Calculated properties

1. amorphous In-Ga-Zn oxide (In:Ga:Zn = 1:4:1), O atom (bonded to 1 In and 2 Ga; 2.98 Å from the defect) at interstitial H (charge -1; as a hydroxyl; nearest metals Zn at 2.3 Å, Ga at 2.3 Å, In at 2.5 Å, Ga at 2.8 Å and Ga at 3.0 Å): r2SCAN (remark: not checked against measurements; a learned potential made the glass; metals trap two of the electrons, and in HSE06 such forms are almost never as stable as charge +1; without the cell's charged background, about 0.2 eV higher per unit of positive charge; with the core hole its sign may differ) initial-state O 1s binding-energy shift (relative to its element's mean in the defect-free film) -0.06 eV, initial-state O 1s binding-energy shift (relative to the same atom without the defect) -0.16 eV